First-principles data

NbSbO₄ in Cc, no. 9
functional: the Bethe-Salpeter equation (on r2SCAN's bands)
lowest singlet exciton binding energy from the Bethe–Salpeter equation: 0.273 eV
exciton singlet–triplet splitting: 7.9 meV